A recoiling Ga atom in GaN (P63mc) (wurtzite structure, bonded to 4 N, 192-atom cell at 0 K, kicked about 3° off the line of one of its bonds, away from that neighbour, 67° from pointing at a bonded neighbour, 72° from the c axis, on a line that passes 1.3 Å from the Ga atom 4.3 Å ahead) was studied in r²SCAN molecular dynamics (remark: not checked against measurements; from the kinematics of one head-on collision with a free atom), where its minimum xenon ion kinetic energy to reach the recoil threshold for any stable defect equals 26.2 eV and its knock-on threshold Eth (incident electron energy, any stable defect) equals 504 keV.